DFT results

1. Ga3AsPN in P21: PBE0 (remark: doubtful: it includes the strain energy of another functional's geometry) formation energy referenced to the Cmc21 phases of Ga3P2N and Ga3As2N 2.673 meV atom⁻¹